{"formula": "WMoS3Se", "sg": "P3m1, No. 156", "case": "(0001)-plane biaxial strain: +2%", "xc": "rev-vdW-DF2", "conduction-band effective mass [m₀]": 0.43}
{"formula": "PdHgP4", "sg": "Pc, No. 7", "xc": "PBEsol", "remark": "doubtful", "conduction-band effective mass [m₀]": 0.47}
{"formula": "GeSi7", "sg": "I-42m, No. 121", "case": "fixed SnSi7 cell", "xc": "GFN1-xTB (tight binding)", "conduction-band effective mass [m₀]": 0.38}
{"formula": "Cs2SnBrI5", "sg": "I4mm", "xc": "r²SCAN+D3(BJ)-ATM", "conduction-band effective mass [m₀]": 0.24}